First-principles data

HSE06 predicts that a (001)-oriented surface of gasparite-(La) (LaAsO₄) (terminated by O over 2 O, from the bulk band edges) has a CBM depth below vacuum of 2.4 eV.
HSE06 gives the orthorhombic LaNiB₃O₇ (221) surface (Cmme) (terminated by 2 O over B, from the bulk band edges) a CBM depth below vacuum of 2.1 eV.
r2SCAN+rVV10 gives the rhombohedral rubidium calcium bromide Rb₄CaBr₆ (011̄2) surface (R3̄c) (terminated by a half-occupied layer of Rb over Br, from the bulk band edges) a CBM depth below vacuum of 0.3 eV.
HSE06 predicts that the triclinic C₁₄H₃₀CoN₂O₁₆ (100) surface (P1̄) (terminated by O over O and CH₄O, from the bulk band edges) has a CBM depth below vacuum of 2.8 eV.
HSE06 predicts that the monoclinic Ba₂GeP₂ (111̄) surface (P2₁/c) (terminated by P over Ba, from the bulk band edges) has a CBM depth below vacuum of 2.2 eV.
HSE06 predicts that the monoclinic C₆H₈MnO₄ (010) surface (C2/c) (terminated by MnH₂O₂ over 2 H, from the bulk band edges) has a CBM depth below vacuum of 1.2 eV.
HSE06 gives the monoclinic Ba₃Se₄I₂ (001) surface (C2/c) (terminated by a half-occupied layer of Se over I, from the bulk band edges) a CBM depth below vacuum of 3.5 eV.
r2SCAN+U gives the hexagonal elpasolite Cs₂NaCrF₆ (0001) surface (terminated by a half-occupied layer of Na over CsF₃, from the bulk band edges) a CBM depth below vacuum of -0.3 eV.
r2SCAN predicts that the (3-2-12) surface of Sr6YGa(BO3)6 (R-3) (ending in O over O and 2 O, from the bulk band edges) has a CBM depth below vacuum of 0.9 eV.
r2SCAN predicts that the (10-1) surface of Li3NbO4 (P2/c) (ending in Li3NbO4 over Li3NbO4, from the bulk band edges) has a CBM depth below vacuum of 2.5 eV.
HSE06 gives the cubic Sr₄As₂Te (111) surface (Fd3̄m) (terminated by a half-occupied layer of As over Te, from the bulk band edges) a CBM depth below vacuum of 3.3 eV.
r2SCAN gives the orthorhombic BaAuSeF (201) surface (Cmme) (terminated by Ba over Se, from the bulk band edges) a CBM depth below vacuum of 1.8 eV.
r2SCAN gives the (001) surface of BeCdGe2P4 (I-4) (ending in half a plane of CdGe over 2 P, from the bulk band edges) a CBM depth below vacuum of 3.3 eV.
HSE06 gives the cubic lead tin telluride Pb₇SnTe₈ (311) surface (Fm3̄m) (terminated by a half-occupied layer of Pb over 4 Te, from the bulk band edges) a CBM depth below vacuum of 3.6 eV.
r2SCAN+rVV10 predicts that the triclinic C₁₂H₁₂Dy₂N₂O₁₆ (101) surface (P1̄) (terminated by a half-occupied layer of H over O, from the bulk band edges) (remark: 4f levels left out) has a CBM depth below vacuum of 3.4 eV.
HSE06 predicts that the rhombohedral niobium ruthenium germanide Nb₂Ru₃Ge₂ (101̄1) surface (R3m) (terminated by Ge over Ru, Nb, Ru, Ge and Ru, from the bulk band edges) has a CBM depth below vacuum of 3.9 eV.
HSE06 gives the monoclinic silver palladium zirconium fluoride AgPdZr₂F₁₁ (111̄) surface (C2/m) (terminated by F over F and Zr, from the bulk band edges) a CBM depth below vacuum of 4.7 eV.
r2SCAN gives the monoclinic strontium copper zirconium sulfide Sr₂Cu₂ZrS₅ (010) surface (C2/m) (terminated by Sr₂Cu₂ZrS₅ over Sr₂Cu₂ZrS₅, from the bulk band edges) a CBM depth below vacuum of 3.9 eV.
HSE06 predicts that the (11-1) surface of Cs2GeSe4 (C2/m) (ending in Cs over Se, from the bulk band edges) has a CBM depth below vacuum of 2.1 eV.
HSE06 predicts that the cubic cesium cobalt fluoride Cs₂CoF₆ (111) surface (Fm3̄m) (terminated by Cs over 3 F, from the bulk band edges) has a CBM depth below vacuum of 4.9 eV.
HSE06 predicts that the monoclinic calcium iridium oxide Ca₃IrO₆ (001) surface (P2₁/c) (terminated by O over 2 Ca, from the bulk band edges) has a CBM depth below vacuum of 3.7 eV.
HSE06 predicts that the (0001) surface of Rb2HfF6 (P-3m1) (ending in Rb over 3 F, from the bulk band edges) has a CBM depth below vacuum of 0.1 eV.
HSE06 gives the (010) surface of Ho3GaS6 (Cmc21) (ending in 2 S over S, from the bulk band edges) (remark: 4f levels left out) a CBM depth below vacuum of 4.5 eV.
HSE06 gives the monoclinic cesium cerium fluoride CsCeF₅ (101̄) surface (P2₁/c) (terminated by F (out of 3 F) over F, a half-occupied layer of F, 2 F, F, CsCeF₃, Cs₂Ce₂F₂, CsCeF₃, F, 2 F and 3 F, from the bulk band edges) a CBM depth below vacuum of 5.4 eV.
HSE06 gives the (110) surface of ZnBe3Te4 (P-43m) (ending in Be2Te2 over ZnBeTe2, from the bulk band edges) a CBM depth below vacuum of 3.0 eV.
HSE06 predicts that the (100) surface of ZnTa2O6 (P42/mnm) (ending in 3 O over ZnTa2, from the bulk band edges) has a CBM depth below vacuum of 4.2 eV.
In the lab, WO3 (P21/c) shows an electron affinity of 6.4 eV. r2SCAN gives the rhombohedral tungsten oxide WO₃ (112̄0) surface (R3̄c) (terminated by a half-occupied layer of W over O, from the bulk band edges) a CBM depth below vacuum of 7.1 eV.
HSE06 predicts that the monoclinic Cu₂Ga₂TeSe₃ (111̄) surface (C2) (terminated by Cu over GaSe₂, from the bulk band edges) has a CBM depth below vacuum of 4.2 eV.
r2SCAN+U predicts that the α-MnF₄ (110) surface (terminated by a half-occupied layer of F over a half-occupied layer of F, F and F, from the bulk band edges) has a CBM depth below vacuum of 8.8 eV.
HSE06 predicts that the vacancy-ordered double perovskite Cs₂TeCl₆ (111) surface (terminated by CsCl₃ over Te, from the bulk band edges) has a CBM depth below vacuum of 3.2 eV.
r2SCAN gives the monoclinic hafnium titanium oxide HfTiO₄ (010) surface (P2/c) (terminated by 2 O over Ti, from the bulk band edges) a CBM depth below vacuum of 4.3 eV.
HSE06 gives the triclinic La(H₂PO₂)₃·H₂O (010) surface (P1̄) (terminated by a half-occupied layer of H over O, from the bulk band edges) a CBM depth below vacuum of 1.7 eV.